Relaxed structures from a DFT study of these cases, among others:
- the reaction Al(C2H5)2* + F* + C2H6(g) → Al(C2H5)3* + HF(g) at a top Al atom (originally bonded to 5 F) on α-AlF3(11-20)
- the reaction Al(C2H5)3* → Al vacancy + Al(C2H5)3(g) at a top Al atom (originally bonded to 5 F) on α-AlF3(11-20)
- the reaction Al* + 3 F* → Al vacancy + AlF3(g) at a top Al atom (originally bonded to 5 F) on α-AlF3(11-20)
- the reaction Al* + 3 F* + 3 C2H6(g) → Al vacancy + Al(C2H5)3(g) + 3 HF(g) at a top Al atom (originally bonded to 5 F) on α-AlF3(11-20)
- the vacancy left by removing a top Al atom (originally bonded to 5 F) and 3 F on α-AlF3(11-20)
- the etch reaction AlF3(s) + 3 C2H6(g) → Al(C2H5)3(g) + 3 HF(g) of bulk AlF3 (R-3c)
- gaseous Al(C2H5)3
- the reaction Al(C2H5)2* + F* + Zn(C2H5)2(g) → Al(C2H5)3* + ZnF(C2H5)(g) at a top Al atom (originally bonded to 5 F) on α-AlF3(11-20)

They can include metastable forms and reference structures, such as a clean host or a free molecule. Learned potentials proposed many of the starting structures, and made any amorphous part.

A slab (Al32C6F93H15), relaxed in r2SCAN+rVV10 with the first 20 atoms held:
146
Lattice="11.8504 0 0 4.3882 11.694 0 0 0 30" pbc="T T F"
F 0.965 1.328 6.005
F 8.915 1.521 6.021
F 5.028 4.251 6.005
F 12.96 4.435 6.013
F 9.062 7.156 6.022
F 5.164 7.356 6.008
F 13.143 10.1 6.006
F 9.213 10.267 6
F 6.961 2.878 6.901
F 11.018 5.801 6.902
F 15.077 8.724 6.902
F 7.287 11.648 6.902
Al 1.901 1.391 7.354
Al 7.961 1.445 7.357
Al 5.964 4.315 7.354
Al 12.016 4.366 7.356
Al 10.017 7.234 7.358
Al 4.225 7.288 7.354
Al 8.283 10.21 7.353
Al 14.081 10.161 7.354
F 12.882 2.874 7.969
F 5.104 5.804 7.97
F 9.157 8.727 7.975
F 13.207 11.647 7.977
F 6.498 0.772 8.131
F 3.364 2.066 8.137
F 2.767 6.593 8.127
F 11.479 7.906 8.139
F 6.818 9.523 8.141
F 15.544 10.858 8.128
F 10.572 3.717 8.19
F 7.427 4.981 8.155
F 13.494 9.255 8.733
F 8.871 11.124 8.726
F 1.331 0.509 8.772
F 8.567 2.336 8.759
F 5.377 3.431 8.766
F 12.608 5.246 8.76
F 9.438 6.351 8.769
F 4.788 8.181 8.758
F 3.061 4.324 9.243
F 7.114 7.25 9.248
F 11.178 10.176 9.224
F 10.884 1.45 9.25
Al 10.293 11.668 9.641
Al 3.952 2.848 9.663
Al 9.983 2.92 9.707
Al 8.023 5.783 9.685
Al 14.027 5.821 9.681
Al 6.193 8.722 9.682
Al 12.082 8.69 9.663
Al 16.139 11.637 9.665
F 4.934 1.419 10.116
F 8.988 4.345 10.149
F 13.052 7.254 10.118
F 5.252 10.194 10.129
F 7.617 9.341 10.549
F 7.281 0.584 10.607
F 2.569 2.226 10.619
F 6.611 5.16 10.601
F 3.588 6.43 10.567
F 10.707 8.061 10.624
F 14.73 11.049 10.565
F 11.345 3.514 10.732
F 12.751 9.557 11.084
F 9.606 10.827 11.07
F 0.504 0.804 11.174
F 9.314 2.073 11.152
F 4.562 3.67 11.181
F 13.394 4.966 11.152
F 8.675 6.6 11.179
F 5.574 7.871 11.16
F 6.916 2.865 11.611
F 15.132 8.788 11.554
F 7.229 11.623 11.551
F 11.027 5.781 11.754
Al 5.968 4.324 12.047
Al 8.229 10.191 11.989
Al 14.126 10.173 12.031
Al 1.93 1.371 12.073
Al 7.917 1.437 12.062
Al 4.101 7.265 12.112
Al 10.077 7.258 12.12
Al 12.063 4.384 12.19
F 8.869 0 12.481
F 5.056 5.749 12.541
F 9.112 8.722 12.473
F 1.174 2.9 12.586
F 3.473 1.835 13.01
F 7.375 4.829 13.02
F 2.737 6.788 12.987
F 6.849 9.634 12.965
F 11.193 10.203 12.962
F 15.537 10.795 12.978
F 6.495 0.922 13.065
F 11.436 7.834 13.107
F 10.731 3.762 13.247
F 8.819 11.093 13.441
F 8.528 2.271 13.546
F 13.517 9.41 13.523
F 1.371 0.595 13.622
F 12.754 5.201 13.645
F 4.804 8.112 13.576
F 5.39 3.429 13.655
F 9.425 6.5 13.656
F 7.087 7.224 13.726
F 10.978 1.481 14.033
Al 10.438 11.251 14.19
Al 6.262 8.721 14.348
Al 11.905 9.153 14.315
Al 4.36 2.285 14.409
Al 7.966 5.785 14.371
Al 16.136 11.576 14.419
Al 9.872 2.848 14.537
F 5.345 10.189 14.846
F 9.025 4.417 14.863
H 3.972 5.496 14.86
F 10.189 9.624 14.989
F 12.003 11.046 14.999
F 5.256 0.971 15.12
H 13.432 7.552 15.071
Al 13.352 5.553 15.332
H 11.702 6.994 15.374
F 3.266 2.805 15.5
H 12.202 3.414 15.601
C 12.475 7.749 15.594
F 7.028 5.696 15.728
H 3.577 7.962 15.692
F 7.207 8.728 15.707
C 3.408 5.763 15.76
F 15.236 11.367 15.783
F 9.724 2.335 16.094
H 11.1 4.678 16.146
C 12.133 4.318 16.236
C 3.915 7.112 16.291
H 5.011 7.128 16.33
H 3.647 4.989 16.496
C 12.629 8.001 17.092
H 3.574 7.294 17.31
H 13.323 8.821 17.276
H 11.664 8.28 17.516
C 12.399 3.901 17.685
H 12.99 7.134 17.656
H 1.56 3.506 17.799
H 11.697 3.135 18.019
H 12.304 4.751 18.364

A slab (Al32C6F93H15), relaxed in r2SCAN+rVV10 with the first 20 atoms held:
146
Lattice="11.8504 0 0 4.3882 11.694 0 0 0 30" pbc="T T F"
F 0.965 1.328 6.005
F 8.915 1.521 6.021
F 5.028 4.251 6.005
F 12.96 4.435 6.013
F 9.062 7.156 6.022
F 5.164 7.356 6.008
F 13.143 10.1 6.006
F 9.213 10.267 6
F 6.961 2.878 6.901
F 11.018 5.801 6.902
F 15.077 8.724 6.902
F 7.287 11.648 6.902
Al 1.901 1.391 7.354
Al 7.961 1.445 7.357
Al 5.964 4.315 7.354
Al 12.016 4.366 7.356
Al 10.017 7.234 7.358
Al 4.225 7.288 7.354
Al 8.283 10.21 7.353
Al 14.081 10.161 7.354
F 12.882 2.874 7.968
F 5.104 5.804 7.97
F 9.158 8.728 7.974
F 13.205 11.645 7.977
F 6.496 0.769 8.129
F 3.366 2.065 8.133
F 2.762 6.587 8.114
F 11.476 7.901 8.142
F 6.819 9.522 8.139
F 15.548 10.868 8.112
F 10.574 3.723 8.197
F 7.426 4.981 8.162
F 13.488 9.253 8.729
F 8.864 11.123 8.728
F 1.335 0.51 8.771
F 8.577 2.334 8.762
F 5.374 3.431 8.765
F 12.606 5.241 8.768
F 9.441 6.352 8.771
F 4.791 8.183 8.753
F 3.054 4.317 9.24
F 11.165 10.169 9.221
F 10.892 1.463 9.256
F 7.121 7.252 9.253
Al 10.286 11.663 9.641
Al 3.95 2.845 9.66
Al 9.993 2.93 9.72
Al 8.028 5.786 9.691
Al 14.029 5.82 9.674
Al 6.194 8.724 9.679
Al 12.075 8.685 9.662
Al 16.139 11.641 9.654
F 4.931 1.416 10.115
F 13.053 7.252 10.112
F 5.249 10.197 10.12
F 8.989 4.347 10.153
F 3.6 6.427 10.533
F 14.714 11.055 10.525
F 7.278 0.591 10.592
F 2.567 2.218 10.615
F 6.615 5.165 10.608
F 7.615 9.338 10.554
F 11.351 3.541 10.749
F 10.716 8.058 10.65
F 5.572 7.872 11.149
F 12.735 9.562 11.07
F 9.598 10.823 11.075
F 0.5 0.803 11.167
F 9.312 2.089 11.17
F 4.56 3.665 11.176
F 13.42 4.978 11.175
F 8.697 6.589 11.191
F 15.114 8.781 11.485
F 6.925 2.878 11.624
F 7.22 11.614 11.556
F 11.079 5.807 11.804
Al 5.956 4.331 12.047
Al 8.22 10.183 12.001
Al 14.126 10.171 11.987
Al 1.924 1.364 12.068
Al 7.906 1.429 12.055
Al 4.083 7.274 12.08
Al 12.107 4.406 12.225
Al 10.085 7.26 12.153
F 13.257 11.689 12.449
F 5.03 5.756 12.516
F 9.101 8.713 12.491
F 1.183 2.898 12.588
F 2.696 6.803 12.926
F 15.566 10.76 12.897
F 6.466 0.918 13.032
F 3.465 1.823 13.004
F 7.331 4.851 13.047
F 6.834 9.623 12.97
F 11.189 10.204 12.964
F 10.745 3.788 13.235
F 11.419 7.837 13.177
F 4.778 8.13 13.534
F 13.53 9.43 13.486
F 8.81 11.08 13.452
F 1.352 0.594 13.617
F 8.499 2.214 13.583
F 5.369 3.435 13.648
F 9.409 6.478 13.672
F 12.78 5.136 13.771
F 7.04 7.205 13.794
F 10.911 1.431 13.852
Al 10.432 11.263 14.185
Al 11.936 9.191 14.322
Al 16.09 11.568 14.349
Al 4.335 2.295 14.403
Al 7.964 5.775 14.406
Al 6.222 8.729 14.359
Al 9.9 2.831 14.453
H 4.089 5.619 14.678
F 8.958 4.327 14.817
F 5.277 10.19 14.84
H 13.506 7.612 15.034
F 10.225 9.657 15.018
F 12.014 11.118 14.968
F 5.246 0.989 15.106
Al 13.489 5.627 15.407
F 3.24 2.831 15.484
C 3.585 5.821 15.627
H 11.82 7.111 15.589
C 12.608 7.88 15.631
H 3.716 8.024 15.71
F 7.204 8.822 15.688
F 15.101 11.376 15.656
F 7.163 5.743 15.848
F 10.263 2.539 16.028
C 4.111 7.14 16.216
H 5.209 7.17 16.196
H 3.882 5.012 16.303
H 12.313 3.663 16.448
H 10.41 5.427 16.411
C 12.448 4.703 16.772
C 12.943 8.285 17.064
H 13.686 9.083 17.076
C 11.1 5.261 17.242
H 3.842 7.245 17.268
H 13.125 4.622 17.633
H 12.046 8.663 17.555
H 13.325 7.463 17.677
H 11.219 6.218 17.754
H 10.593 4.58 17.927

A slab (Al32C6F93H15), relaxed in r2SCAN+rVV10 with the first 20 atoms held:
146
Lattice="11.8504 0 0 4.3882 11.694 0 0 0 30" pbc="T T F"
F 0.965 1.328 6.005
F 8.915 1.521 6.021
F 5.028 4.251 6.005
F 12.96 4.435 6.013
F 9.062 7.156 6.022
F 5.164 7.356 6.008
F 13.143 10.1 6.006
F 9.213 10.267 6
F 6.961 2.878 6.901
F 11.018 5.801 6.902
F 15.077 8.724 6.902
F 7.287 11.648 6.902
Al 1.901 1.391 7.354
Al 7.961 1.445 7.357
Al 5.964 4.315 7.354
Al 12.016 4.366 7.356
Al 10.017 7.234 7.358
Al 4.225 7.288 7.354
Al 8.283 10.21 7.353
Al 14.081 10.161 7.354
F 12.884 2.874 7.969
F 5.103 5.802 7.972
F 9.159 8.727 7.973
F 13.207 11.646 7.977
F 6.492 0.763 8.119
F 3.369 2.067 8.122
F 7.43 4.989 8.141
F 2.762 6.591 8.117
F 11.481 7.904 8.136
F 15.547 10.862 8.115
F 10.575 3.721 8.196
F 6.825 9.532 8.151
F 4.804 8.185 8.749
F 13.492 9.26 8.741
F 8.865 11.114 8.738
F 1.329 0.508 8.767
F 8.575 2.338 8.755
F 5.376 3.43 8.764
F 12.604 5.244 8.767
F 9.443 6.352 8.77
F 3.051 4.319 9.236
F 7.129 7.263 9.245
F 11.17 10.167 9.222
F 10.888 1.457 9.256
Al 10.29 11.664 9.641
Al 3.947 2.842 9.653
Al 9.988 2.927 9.717
Al 8.019 5.784 9.67
Al 14.026 5.82 9.675
Al 6.206 8.733 9.689
Al 12.077 8.686 9.662
Al 16.133 11.635 9.654
F 4.929 1.413 10.112
F 8.983 4.351 10.143
F 13.049 7.253 10.116
F 5.251 10.198 10.124
F 3.59 6.44 10.537
F 14.711 11.048 10.536
F 7.292 0.598 10.564
F 2.559 2.203 10.589
F 6.596 5.181 10.575
F 10.702 8.039 10.622
F 7.629 9.34 10.583
F 11.349 3.53 10.746
F 5.567 7.884 11.148
F 12.715 9.552 11.102
F 9.638 10.819 11.097
F 0.504 0.784 11.167
F 9.305 2.09 11.157
F 4.548 3.675 11.163
F 13.414 4.977 11.175
F 8.669 6.587 11.18
F 15.096 8.789 11.514
F 6.923 2.906 11.571
F 7.252 11.607 11.579
F 11.063 5.78 11.789
Al 7.88 1.446 12.04
Al 5.954 4.344 12.019
Al 8.265 10.19 12.036
Al 14.111 10.187 12.012
Al 1.928 1.353 12.054
Al 10.062 7.227 12.11
Al 4.083 7.284 12.084
Al 12.104 4.385 12.224
F 8.856 0.013 12.446
F 5.037 5.772 12.498
F 9.148 8.709 12.5
F 1.18 2.883 12.569
F 6.389 0.963 12.939
F 3.467 1.833 12.948
F 2.705 6.804 12.942
F 15.552 10.762 12.925
F 7.34 4.861 13.011
F 6.871 9.628 12.987
F 11.427 7.816 13.096
F 11.291 10.27 13.109
F 10.752 3.779 13.248
F 8.477 2.264 13.535
F 4.792 8.135 13.534
F 13.531 9.451 13.545
F 8.893 11.021 13.517
F 1.354 0.603 13.616
F 5.353 3.487 13.615
F 9.415 6.475 13.656
F 12.811 5.103 13.765
F 7.056 7.212 13.775
F 10.884 1.417 13.853
Al 11.928 9.042 14.283
Al 10.504 11.413 14.263
Al 4.255 2.401 14.352
Al 9.872 2.817 14.45
Al 7.958 5.768 14.386
Al 6.237 8.73 14.362
Al 16.102 11.578 14.365
H 4.156 5.645 14.692
F 8.954 4.337 14.814
F 5.296 10.19 14.835
H 13.528 7.503 15.029
F 7.532 0.123 15.08
F 5.098 1.105 15.086
F 10.504 9.793 15.185
F 3.068 3.015 15.298
Al 13.56 5.512 15.407
C 3.641 5.831 15.638
H 11.851 6.969 15.568
C 12.613 7.764 15.6
H 3.697 8.037 15.693
F 7.234 8.811 15.682
F 15.179 11.41 15.719
F 7.122 5.734 15.809
F 10.246 2.543 16.024
C 4.111 7.173 16.217
H 5.209 7.238 16.211
H 3.978 5.042 16.32
H 12.351 3.554 16.413
H 10.482 5.345 16.441
C 12.513 4.581 16.762
C 12.911 8.208 17.031
H 13.627 9.031 17.041
C 11.181 5.154 17.26
H 3.826 7.282 17.264
H 11.995 8.563 17.503
H 13.197 4.464 17.614
H 13.312 7.409 17.661
H 11.32 6.098 17.79
H 10.673 4.466 17.936

A slab (Al32C6F93H15), relaxed in r2SCAN+rVV10 with the first 20 atoms held:
146
Lattice="11.8504 0 0 4.3882 11.694 0 0 0 30" pbc="T T F"
F 0.965 1.328 6.005
F 8.915 1.521 6.021
F 5.028 4.251 6.005
F 12.96 4.435 6.013
F 9.062 7.156 6.022
F 5.164 7.356 6.008
F 13.143 10.1 6.006
F 9.213 10.267 6
F 6.961 2.878 6.901
F 11.018 5.801 6.902
F 15.077 8.724 6.902
F 7.287 11.648 6.902
Al 1.901 1.391 7.354
Al 7.961 1.445 7.357
Al 5.964 4.315 7.354
Al 12.016 4.366 7.356
Al 10.017 7.234 7.358
Al 4.225 7.288 7.354
Al 8.283 10.21 7.353
Al 14.081 10.161 7.354
F 12.881 2.874 7.969
F 5.103 5.803 7.97
F 9.157 8.728 7.974
F 13.207 11.646 7.977
F 6.497 0.774 8.13
F 3.364 2.068 8.136
F 2.77 6.597 8.138
F 11.478 7.904 8.14
F 6.82 9.523 8.144
F 15.546 10.858 8.122
F 10.571 3.718 8.188
F 7.426 4.981 8.156
F 13.493 9.254 8.732
F 8.871 11.126 8.725
F 1.331 0.508 8.77
F 8.567 2.337 8.756
F 5.376 3.433 8.767
F 12.609 5.247 8.761
F 9.438 6.351 8.769
F 4.788 8.181 8.756
F 10.883 1.448 9.244
F 3.06 4.326 9.247
F 7.115 7.249 9.247
F 11.176 10.177 9.22
Al 10.294 11.67 9.64
Al 3.952 2.85 9.665
Al 9.984 2.92 9.704
Al 8.023 5.783 9.687
Al 14.024 5.821 9.687
Al 6.192 8.72 9.683
Al 12.08 8.691 9.663
Al 16.138 11.636 9.66
F 4.934 1.421 10.117
F 8.989 4.344 10.148
F 13.05 7.255 10.121
F 5.25 10.192 10.128
F 7.281 0.586 10.607
F 2.566 2.225 10.613
F 6.611 5.16 10.605
F 3.575 6.419 10.595
F 10.71 8.06 10.63
F 7.613 9.335 10.558
F 14.73 11.04 10.556
F 11.346 3.514 10.73
F 9.316 2.07 11.144
F 12.745 9.563 11.079
F 9.608 10.826 11.066
F 0.5 0.805 11.167
F 4.56 3.675 11.184
F 13.388 4.97 11.16
F 8.675 6.6 11.181
F 5.567 7.865 11.152
F 7.223 11.616 11.543
F 6.914 2.865 11.616
F 15.103 8.762 11.55
F 11.024 5.779 11.762
Al 8.234 10.193 11.989
Al 14.126 10.17 12.025
Al 1.927 1.366 12.066
Al 7.924 1.439 12.063
Al 5.967 4.325 12.053
Al 4.103 7.265 12.128
Al 10.077 7.257 12.126
Al 12.059 4.38 12.195
F 8.876 -0.001 12.477
F 9.117 8.724 12.474
F 1.177 2.899 12.585
F 5.073 5.758 12.557
F 3.482 1.823 12.983
F 7.372 4.829 13.025
F 6.874 9.645 12.991
F 11.198 10.196 12.959
F 15.547 10.792 12.959
F 6.506 0.92 13.069
F 2.795 6.761 13.075
F 11.436 7.821 13.124
F 10.728 3.756 13.245
F 8.833 11.102 13.433
F 8.543 2.276 13.533
F 4.809 8.197 13.528
F 13.523 9.404 13.515
F 1.365 0.592 13.609
F 5.379 3.427 13.664
F 12.763 5.209 13.65
F 9.414 6.504 13.66
F 7.07 7.227 13.746
F 10.992 1.487 14.064
Al 10.45 11.245 14.19
Al 11.915 9.151 14.312
Al 4.365 2.249 14.389
Al 7.959 5.785 14.377
Al 6.258 8.735 14.362
Al 16.126 11.567 14.411
Al 9.873 2.849 14.557
F 9.019 4.416 14.859
F 5.362 10.217 14.866
F 10.189 9.622 14.985
F 12.015 11.033 14.996
F 5.271 0.956 15.121
H 13.428 7.524 15.079
H 4.716 6.688 15.265
Al 13.265 5.511 15.374
F 3.248 2.728 15.478
H 12.09 3.366 15.494
H 11.696 7.04 15.511
C 12.499 7.79 15.625
F 7.04 5.678 15.745
F 15.171 11.306 15.731
F 7.154 8.702 15.751
H 10.96 4.633 16.016
H 3.573 7.832 15.983
F 9.616 2.281 16.082
C 11.978 4.25 16.15
C 4.085 6.876 16.132
H 3.685 4.766 16.25
C 3.125 5.701 16.302
H 4.75 6.985 16.99
C 12.744 8.18 17.081
H 13.488 8.975 17.141
H 2.737 5.698 17.334
H 11.821 8.565 17.518
C 12.163 3.803 17.602
H 13.087 7.359 17.715
H 1.311 3.391 17.761
H 11.433 3.043 17.885
H 12.047 4.645 18.288
